DFT results

DFT-PBE predicts that intermetallic Ca2MgPdZn (space group Imm2) has a V/N of 24.5 Å³/atom.

DFT-PBE predicts that W2MoGeSi5 (space group Cm) (uniaxial strain ε = +3% along [001]) has a V/N of 14.2 Å³/atom.

HSE06@PBE gives Ga3Al3P5As (space group Pmm2) (uniaxial strain ε = -1% along [100]) a computed electronic band gap of 2.04 eV.

SCAN predicts that the rhenium boride Re2B (space group I4/mcm) has a V/N of 11.3 Å³/atom.